Zr3TiO8 in I-42m was studied in DFT (r2SCAN), where its energy separation between the two highest valence bands equals 0.00 eV. Within r2SCAN+rVV10, YCuS2 in No. 166 is found to have an energy separation between the two highest valence bands of 0.00 eV. C11H14N4 in No. 2 was studied in r2SCAN+rVV10, where its energy separation between the two highest valence bands equals 0.01 eV. Within DFT (r2SCAN), RbZn2AsH2 in Cmcm is found to have an energy separation between the two highest valence bands of 0.36 eV. CdSe in No. 136 was studied in r2SCAN+rVV10, where its energy separation between the two highest valence bands equals 0.00 eV. Within r2SCAN+rVV10, C13H11BrF3NO4 in No. 2 is found to have an energy separation between the two highest valence bands of 0.15 eV. Within r2SCAN+rVV10, C8H4N2 in Pmn21 is found to have an energy separation between the two highest valence bands of 0.00 eV. Within DFT (r2SCAN), LaYPdSe3 in P21/m is found to have an energy separation between the two highest valence bands of 0.21 eV. AlSiSe3 in No. 162 was studied in r2SCAN+rVV10, where its energy separation between the two highest valence bands equals 0.21 eV. CsAtBr4 in No. 15 was studied in r2SCAN+rVV10, where its energy separation between the two highest valence bands equals 0.06 eV. NiSc6Br10 in P-1 was studied in r2SCAN+rVV10, where its energy separation between the two highest valence bands equals 0.07 eV. Within DFT (r2SCAN), NaBrO3 in P213 is found to have an energy separation between the two highest valence bands of 0.00 eV. Li3AlGeO5 in No. 33 was studied in DFT (r2SCAN), where its energy separation between the two highest valence bands equals 0.00 eV. Within r2SCAN+rVV10, (NH4)2SO4 in Pna21 is found to have an energy separation between the two highest valence bands of 0.00 eV. Within DFT (r2SCAN), BiAlO3 in No. 54 is found to have an energy separation between the two highest valence bands of 0.20 eV. NaYSiS4 in P21 was studied in DFT (r2SCAN), where its energy separation between the two highest valence bands equals 0.04 eV. Within r2SCAN+rVV10, CaSe in R3m is found to have an energy separation between the two highest valence bands of 0.00 eV. Ge2Br3F in No. 12 was studied in r2SCAN+rVV10, where its energy separation between the two highest valence bands equals 0.00 eV. BaSnSi2O6 in No. 63 was studied in DFT (r2SCAN), where its energy separation between the two highest valence bands equals 0.00 eV. Within DFT (r2SCAN), CuAlHfS4 in No. 74 is found to have an energy separation between the two highest valence bands of 0.00 eV. Within r2SCAN+rVV10, Fr2AgInBr6 in No. 225 is found to have an energy separation between the two highest valence bands of 0.00 eV. Within DFT (r2SCAN), CsCaScF6 in No. 74 is found to have an energy separation between the two highest valence bands of 0.00 eV. Within DFT (r2SCAN), InSbO4 in No. 65 is found to have an energy separation between the two highest valence bands of 0.42 eV. Within r2SCAN+rVV10, C18H12N6NiS4 in No. 2 is found to have an energy separation between the two highest valence bands of 0.83 eV. Within r2SCAN+rVV10, RbCaIBr2 in No. 99 is found to have an energy separation between the two highest valence bands of 0.00 eV. Within DFT (r2SCAN), KLiSO4 in No. 159 is found to have an energy separation between the two highest valence bands of 0.00 eV. Li2ThBr6 in P-31m was studied in r2SCAN+rVV10, where its energy separation between the two highest valence bands equals 0.01 eV. Within DFT (r2SCAN), CsC2AsH6Se2 in No. 15 is found to have an energy separation between the two highest valence bands of 0.04 eV. Within DFT (r2SCAN), Pm2MgTiO6 in No. 14 is found to have an energy separation between the two highest valence bands of 0.00 eV. LaTiNbO6 in No. 33 was studied in DFT (r2SCAN), where its energy separation between the two highest valence bands equals 0.00 eV. Li2CdHfF8 in No. 82 was studied in DFT (r2SCAN), where its energy separation between the two highest valence bands equals 0.00 eV. Within DFT (r2SCAN), Tm2Ge2O7 in No. 92 is found to have an energy separation between the two highest valence bands of 0.00 eV.